{"formula": "FePdIrO6", "sg": "P-31c", "xc": "r²SCAN+U", "modulus of elasticity in shear [GPa]": 89.9, "Young's modulus [GPa]": 233, "Poisson ratio": 0.30, "ρ [g/cm^3]": 7.96, "incompressibility K [GPa]": 186, "universal anisotropy index A^U": 0.37}
{"formula": "CsMgAuS2", "sg": "Cmme, no. 67", "xc": "r²SCAN+rVV10", "modulus of elasticity in shear [GPa]": 13.1, "Young's modulus [GPa]": 34.0, "Poisson ratio": 0.30, "ρ [g/cm^3]": 5.24, "incompressibility K [GPa]": 27.8, "universal anisotropy index A^U": 0.85}
{"formula": "VPd2Pt3", "sg": "P2_1/m, no. 11", "xc": "r²SCAN", "modulus of elasticity in shear [GPa]": 91.3, "Young's modulus [GPa]": 242, "Poisson ratio": 0.32, "ρ [g/cm^3]": 15.9, "incompressibility K [GPa]": 227, "universal anisotropy index A^U": 0.54}
{"formula": "Sr2PdZn3", "sg": "Pmm2, no. 25", "xc": "r²SCAN", "modulus of elasticity in shear [GPa]": 17.5, "Young's modulus [GPa]": 46.4, "Poisson ratio": 0.33, "ρ [g/cm^3]": 5.37, "incompressibility K [GPa]": 42.1, "universal anisotropy index A^U": 0.23}
{"formula": "Tb2Ti3Si4", "sg": "P4_12_12, no. 92", "xc": "r²SCAN", "modulus of elasticity in shear [GPa]": 83.5, "Young's modulus [GPa]": 203, "Poisson ratio": 0.21, "ρ [g/cm^3]": 5.89, "incompressibility K [GPa]": 118, "universal anisotropy index A^U": 0.11}
{"formula": "C5H11MnNO6", "sg": "Cc, no. 9", "xc": "r²SCAN+U+rVV10", "modulus of elasticity in shear [GPa]": 9.1, "Young's modulus [GPa]": 24.5, "Poisson ratio": 0.34, "ρ [g/cm^3]": 1.77, "incompressibility K [GPa]": 24.1, "universal anisotropy index A^U": 2.3}
{"formula": "Ta3Ni2Si", "sg": "Fd-3m, no. 227", "xc": "r²SCAN", "modulus of elasticity in shear [GPa]": 75.3, "Young's modulus [GPa]": 203, "Poisson ratio": 0.35, "ρ [g/cm^3]": 13.3, "incompressibility K [GPa]": 220, "universal anisotropy index A^U": 0.26}
{"formula": "Sc2VPt9", "sg": "P4/mmm, no. 123", "xc": "r²SCAN", "modulus of elasticity in shear [GPa]": 103, "Young's modulus [GPa]": 269, "Poisson ratio": 0.31, "ρ [g/cm^3]": 17, "incompressibility K [GPa]": 230, "universal anisotropy index A^U": 0.26}
{"formula": "Sr2Zn3InSn4", "sg": "P-4m2, no. 115", "xc": "r²SCAN", "modulus of elasticity in shear [GPa]": 14.5, "Young's modulus [GPa]": 39.7, "Poisson ratio": 0.37, "ρ [g/cm^3]": 6.18, "incompressibility K [GPa]": 49.9, "universal anisotropy index A^U": 12}
{"formula": "Sr2Pt6SiP", "sg": "R-3m, no. 166", "xc": "r²SCAN", "modulus of elasticity in shear [GPa]": 37.9, "Young's modulus [GPa]": 104, "Poisson ratio": 0.37, "ρ [g/cm^3]": 11.8, "incompressibility K [GPa]": 137, "universal anisotropy index A^U": 0.54}
{"formula": "Mg2CoRuGe2", "sg": "Ibam, no. 72", "xc": "r²SCAN", "modulus of elasticity in shear [GPa]": 52.6, "Young's modulus [GPa]": 134, "Poisson ratio": 0.28, "ρ [g/cm^3]": 5.98, "incompressibility K [GPa]": 100, "universal anisotropy index A^U": 0.35}
{"formula": "Y4AgIn", "sg": "P4/mmm", "xc": "r²SCAN", "modulus of elasticity in shear [GPa]": 27.9, "Young's modulus [GPa]": 71.5, "Poisson ratio": 0.28, "ρ [g/cm^3]": 5.70, "incompressibility K [GPa]": 54.7, "universal anisotropy index A^U": 1.3}